DFT results

Compound  Space group  Method  Remark  Magnetic moment [μB/atom]
alpha-cobalt pyrophosphate  -  r²SCAN+U  -  0.00
AgCuCdSiS4  I-4  r²SCAN  -  0.00
tetragonal GdZrCu₄Si₄  No. 123  r²SCAN  the magnetic order is undecided  0.00
monoclinic LaMn₁₆Rh₁₅Si₁₆  No. 8  r²SCAN  -  1.26